DFT results

## FrAu2As (space group Cmcm, No. 63)
r2SCAN+rVV10 results
energy offset between the first and second valence bands: 0.00 eV

## Sr2PaP3 (space group C2/m, No. 12)
r2SCAN+rVV10 results
energy offset between the first and second valence bands: 0.00 eV

## CaHg(CO3)2 (space group R-3, No. 148)
r2SCAN meta-GGA results
energy offset between the first and second valence bands: 0.32 eV

## ordered Mg0.2Zn0.8S (space group P3m1, No. 156)
r2SCAN meta-GGA results
energy offset between the first and second valence bands: 0.00 eV